The 193Ir Mössbauer spectrum of La8Ir4Ag (C2/m) was studied in r²SCAN, where its mean isomer shift δ with respect to metallic iridium equals 3.37 mm/s.

Within r2SCAN+rVV10, GdAs (Fm-3m) is found to have a mean Gd Bader volume of 17.9 Å3 and a mean As Bader volume of 32.5 Å3.

Within HSE, RbWCl6 (C2/c) is found to have a computed band gap of 1.32 eV.

Ga2Ni5Ti (No. 139) was studied in r²SCAN, where its bare Drude plasma energy equals 3.34 eV, its lowest of the three principal unscreened plasma energies equals 3.18 eV, its lowest plasmon energy ħω_pl equals 15.23 eV, its −ε′/ε″ (633 nm) equals 0.09, its solar-weighted absorptance of an optically thick sample equals 39 % and its visible light transmission (VLT) through a 10 nm film equals 16 %.

Within r²SCAN, CoMn3Ti4 (No. 123) is found to have a saturation magnetic polarisation Js of 0.18 T and a spin polarisation at the Fermi level of -65 %.

Within r²SCAN, AlRuLa (No. 62) is found to have a bare Drude plasma energy of 3.59 eV, a lowest of the three principal unscreened plasma energies of 3.04 eV, a lowest plasmon energy ħω_pl of 13.93 eV, a −ε′/ε″ (633 nm) of 0.10, a solar-weighted absorptance of an optically thick sample of 39 % and a visible light transmission (VLT) through a 10 nm film of 19 %.

LaYPt4Ge4 (P4mm) was studied in r²SCAN, where its product of resistivity and electron mean free path along the least favourable axis equals 42.7 ×10⁻¹⁶ Ω m².

SrCoCmSbO6 (No. 8) was studied in r2SCAN+U, where its cell volume per atom equals 12.6 A^3/atom.

Cu3Pb3Sr3O8Cl (No. 6) was studied in r2SCAN+rVV10, where its cell volume per atom equals 15.9 A^3/atom.

Within r²SCAN, EuCdPb (P63mc) is found to have a computed band gap of 0.00 eV.

Within r²SCAN, BiGdRa2O6 (No. 148) is found to have an enthalpy of formation of -2.58 eV/atom.

AlCu2Ba2F11 (No. 145) was studied in r2SCAN+U, where its NN Al–F separation equals 1.77 Å, its NN Cu–F separation equals 1.88 Å and its NN Ba–F separation equals 2.67 Å.